DFT results

DFT-LDA predicts that Cr3Si-type Nb3Pt has a DOS within ~0.2 eV of E_F of 1.234 states/eV per atom. HISS gives CaMgPd2Al2 (space group P-3m1) a DOS within ~0.2 eV of E_F of 0.322 states/eV per atom. HISS gives Ag2 Ca1 (space group Imma, orthorhombic) a DOS within ~0.2 eV of E_F of 0.321 states/eV per atom. DFT-LDA gives Si1 W1 Zr1 (space group P-62m, hexagonal) a DOS within ~0.2 eV of E_F of 0.973 states/eV per atom.